Computed values

- orthorhombic Ca5Ge3H (space group Fmmm), Si on the Ge site (9-fold site), site fraction 1/12: hybrid DFT (HSE06) energy of substitution 0.39 eV
- monoclinic intermetallic SrPdIn4 (space group P21/m), Ca on the Sr site, site fraction 1/4: DFT (r2SCAN) energy of substitution 0.16 eV
- orthorhombic Cd4Mg2SeTe5 (space group Pmm2), neutral Te vacancy defect (site 2 of 5), calculated in a cell of 24 atoms: hybrid DFT (HSE06) theoretical largest Eg near the Fermi energy 1.742 eV, theoretical HOMO-LUMO energy gap ΔEHL 1.742 eV
- orthorhombic CdHg2Te3 (cadmium mercury telluride) (space group F222), (110) facet, 4.5 Å thick film: DFT (r2SCAN) surface formation energy 0.16 J m-2
- rhombohedral CdThNAs (space group R-3m), neutral antisite Cd on the Th sublattice, 32-atom supercell, elemental reference states: hybrid DFT (HSE06) (remark: doubtful: it includes the strain energy of another functional's geometry) E_form 7.87 eV
- monoclinic intermetallic TaW4Mo (space group P21/m), neutral antisite W on the Ta sublattice, 24-atom supercell, elemental reference states: MACE-MPA-0 (machine-learned potential) E_form 0.42 eV
- LiO2 (space group Pbca): vdW-DF-cx theoretical direct gap Eg,dir 0.290 eV
- triclinic Al3In3P4Sb2 (space group P1), neutral P vacancy defect (site 3 of 4), calculated in a cell of 48 atoms: hybrid DFT (HSE06) theoretical largest Eg near the Fermi energy 0.414 eV, theoretical HOMO-LUMO energy gap ΔEHL 0.000 eV
- MgLaAu2Zn2 (space group P-3m1), (11-20) surface, 4.5 Å film: vdW-DF3-opt1 theoretical band gap Eg 0.00 eV
- tetragonal intermetallic WCo2Ni (space group I-4m2): optPBE-vdW electronic DOS in a window of about ±0.2 eV centered on the Fermi energy 1.144 states/eV per atom, mean Fermi speed 1.840 10⁵ m/s, spin polarisation near the Fermi level -45.32 %, largest single-site spin moment (m_max) 0.602 Bohr magnetons
- 1T-zirconium ditelluride (space group P-3m1), Sr on the Zr site, site fraction 1/9: TM (remark: doubtful: it includes the strain energy of another functional's geometry) energy of substitution 0.97 eV
- tetragonal ScNi2P2 (scandium nickel phosphide) (space group I4/mmm): vdW-DF (remark: doubtful: it includes the strain energy of another functional's geometry) formation energy -0.80 eV/atom
- Mg5Ni (space group P-62m), Ca substituting for Mg (next to 10 Mg and 2 Ni), 1 in 30: hybrid DFT (HSE06) energy of substitution 0.59 eV
- orthorhombic Ca2GaSi (calcium gallium silicide) (space group Amm2), (110) facet, 8.9 Å thick film: DFT (PBEsol) surface formation energy 0.89 J m-2
- orthorhombic Hf2NiC (hafnium nickel carbide) (space group Cmcm): PET-OMat-S (machine-learned potential) (remark: without LO-TO splitting) highest optical phonon frequency at Γ 616 1/cm
- Ca2SiGeO6 (space group Fm-3m): DFT (LDA) polycrystalline shear wave velocity 5.587 km s⁻¹, ΘD (elastic) 870.5 K
- tetragonal intermetallic Hf2CoAl8 (space group P4/mmm): DFT (PBEsol) a-axis lattice constant 4.068 Å, lattice constant c 10.65 Å
- beta-zinc molybdate, Re on the Zn site, site fraction 1/4: DSH theoretical HOMO-LUMO energy gap ΔEHL 1.816 eV, total spin magnetic moment of the cell 1 Bohr magnetons
- CaCoNiGe2 (space group I-4m2), (100) surface, 4.0 Å film: optB88-vdW electronic DOS in a window of about ±0.2 eV centered on the Fermi energy 0.702 states/eV per atom, largest single-site spin moment (m_max) 0.001 Bohr magnetons
- orthorhombic intermetallic La2CuSn6 (space group Amm2), (010) facet, 8.9 Å thick film: MS-PBEl (remark: doubtful: it includes the strain energy of another functional's geometry) surface formation energy 0.76 J m-2
- orthorhombic intermetallic LaRh2Zn5 (space group Immm), Ga on the Zn site (9-fold site), site fraction 1/20: r2SCAN+SOC (remark: doubtful: it includes the strain energy of another functional's geometry) energy of substitution -0.40 eV
- 1T-titanium disulfide, Lu on the Ti site, site fraction 1/9: HSE06+D3(BJ) (remark: doubtful: it includes the strain energy of another functional's geometry) energy of substitution 0.17 eV
- Ca9In4 (space group I4/m): DFT (PBEsol) formation energy -0.36 eV/atom
- tetragonal Y2RhAl4Ge2 (yttrium rhodium aluminum germanide) (space group I4/mmm), (101) facet, 8.1 Å thick film: HISS electron work function 4.03 eV
- tetragonal Hf8B5C3 (space group I4/mmm): WC (remark: doubtful: it includes the strain energy of another functional's geometry) formation energy -0.62 eV/atom
- tetragonal BaFe2Se4 (barium iron selenide) (space group I4/m), (101) facet, 8.6 Å thick film: DFT (PBEsol) (remark: not the ground state; doubtful) theoretical band gap Eg 0.00 eV
- baddeleyite-type TiO2 (space group P21/c), Fe substituting for Ti, 1 in 16: r2SCAN+rVV10 total spin magnetic moment of the cell 4 Bohr magnetons, largest single-site spin moment (m_max) 3.235 Bohr magnetons
- tetragonal intermetallic Nb3Au2 (space group I4/mmm), W on the Nb site (next to 2 Au and 12 Nb), 3.7% W-doped: DFT (PBEsol) electronic DOS in a window of about ±0.4 eV centered on the Fermi energy 0.631 states/eV per atom
- CdZn3S3Se (space group P3m1), neutral S vacancy (site 3 of 6), 48-atom cell: hybrid DFT (HSE06) theoretical largest Eg near the Fermi energy 1.867 eV, theoretical HOMO-LUMO energy gap ΔEHL 1.867 eV
- hexagonal Laves phase WBe2, Ta on the W site, site fraction 1/12: DFT (PBEsol) energy of substitution 0.27 eV
- tetragonal intermetallic SrAg2GaSn (space group I4mm), In on the Ag site, site fraction 1/10: DFT (r2SCAN) energy of substitution -0.36 eV
- monoclinic Ba2Nb2O7 (barium niobium oxide) (space group C2/m): HISS+SOC theoretical largest Eg near the Fermi energy 6.610 eV, theoretical HOMO-LUMO energy gap ΔEHL 6.610 eV